We ran r²SCAN on tetragonal MnCoPt3Ni3 in P-4m2 and found that its D(E) averaged from about 0.2 eV below to about 0.2 eV above EF is 1.180 states/eV per atom, its DOS spin polarization near EF is 14.15 % and its largest atomic spin magnetic moment is 3.611 μ_B.
When monoclinic Pd2Ni2GeSi3 in Pm (+0.5% biaxial strain parallel to (001)) is calculated with SevenNet-l3i5 (machine-learned potential), the energy relative to the unstrained structure is 0.261 meV/atom and the mean in-plane normal stress in the tension-positive convention is 0.613 GPa.
When In4Te2SeS in P3m1 is calculated with PBE+rVV10L (remark: doubtful: it includes the strain energy of another functional's geometry), the formation energy per atom is -0.37 eV/atom.
When BaSrZrPbO6 in Pmmm (on the lattice of BaSrZrTiO6) is calculated with rVV10+U, the electron effective mass is 0.33 m0.
We ran r²SCAN on monoclinic ordered Sc0.75Al0.25N in C2/m (-1.6% biaxial strain parallel to (001)) and found that its energy relative to the unstrained structure is 8.493 meV/atom and its mean in-plane normal stress in the tension-positive convention is -8.259 GPa.
When orthorhombic ordered W0.25Mo0.75S2 in Pmm2 is calculated with GFN1-xTB (tight binding) (remark: doubtful: it relaxed to a cell whose proportions differ from the given one's by over 8%), the lowest zone-centre optic mode frequency (negative when imaginary) is 21.49 cm-1.
We ran GFN1-xTB (tight binding) on monoclinic Si4GeC2Sn in Pm (+3% biaxial strain parallel to (100)) and found that its average volume per atom is 17.1 Å3/atom.
When a two-dimensional (2D) nanosheet of Cd2AsBr (uniaxially strained in-plane by +0.8%, normal to a shortest lattice vector) is calculated with GGA-PBEsol, the WF is 4.71 eV.
When tetragonal Sr2LaNbO6 in P4/mmm is calculated with SevenNet-l3i5 (machine-learned potential), the lowest zone-centre optic mode frequency (negative when imaginary) is -315.4 cm-1.
When MgZn5Se3Te3 in P3m1 (on the lattice of CdZn5Se3Te3) is calculated with HSEsol, the calculated bandgap energy is 1.54 eV.
We ran GGA-PBEsol on tetragonal C3Si in P-4m2 and found that its calculated direct band gap is 1.631 eV.
We ran GGA-PBE on monoclinic CdCu3O4 in Pm and found that its average volume per atom is 12.6 Å3/atom.